Simulation summary

| formula | space group | method | second-order elastic constant C11 [GPa] | second-order elastic constant C12 [GPa] | second-order elastic constant C13 [GPa] | second-order elastic constant C33 [GPa] | second-order elastic constant C44 [GPa] |
|---|---|---|---|---|---|---|---|
| Pt3Rh3V2 | P-6m2 | r2SCAN | 422 | 190 | 179 | 434 | 90.2 |